First-principles data

AM05 predicts that Al1 Ru1 Sc2 in P4/mmm, tetragonal (under an applied pressure of 1.5 GPa) has a density of states N(E) averaged over approximately E_F ± 0.2 eV of 0.416 states/eV per atom and a Fermi-surface average of v_F of 4.799 10⁵ m/s.